Simulation summary

With GGA-PBE, we obtain for Al6P5N in P31m (remark: doubtful: it includes the strain energy of another functional's geometry) a heat of formation of -0.68 eV atom⁻¹.

Calculations on rhombohedral Li₂VTaO₆ in R3 with GGA-PBE yield a heat of formation of -2.50 eV atom⁻¹.

With PET-OMat-S (machine-learned potential), we obtain for Ti₃C₂Sn MAX phase a heat of formation of -0.83 eV atom⁻¹.

With MACE-MPA-0 (machine-learned potential), we obtain for Ta2NbAl9 in Fmmm a heat of formation of -0.37 eV atom⁻¹.

Calculations on W2IrPt in Pmm2 with GGA-PBEsol (remark: doubtful: it includes the strain energy of another functional's geometry) yield a heat of formation of -0.28 eV atom⁻¹.

Calculations on rhombohedral AlGaO₃ in R3c with RPBE (remark: doubtful: it includes the strain energy of another functional's geometry) yield a heat of formation of -2.17 eV atom⁻¹.

Calculations on tetragonal Ba₂SrHf₃O₉ in P4/mmm with r²SCAN (remark: doubtful: it includes the strain energy of another functional's geometry) yield a heat of formation of -3.72 eV atom⁻¹.

Calculations on monoclinic NbWN₂Br₂ in Cm with vdW-DF yield a heat of formation of -0.53 eV atom⁻¹.

With GGA-PBEsol, we obtain for orthorhombic Mn₂PdPtNi₄ in Pmm2 a heat of formation of -0.14 eV atom⁻¹.

Calculations on akimotoite (magnesium metasilicate) with GGA-PBE yield a heat of formation of -2.68 eV atom⁻¹. When it is measured, the formation enthalpy is -1490 kJ/mol, or -3.0875 eV/atom (ilmenite, 298 K).

Calculations on IrPb in Pm-3m with GGA-PBEsol yield a heat of formation of 0.61 eV atom⁻¹.

Calculations on tetragonal molybdenum borocarbide in I-4m2 with GGA-PBE (remark: doubtful: it includes the strain energy of another functional's geometry) yield a heat of formation of 0.06 eV atom⁻¹.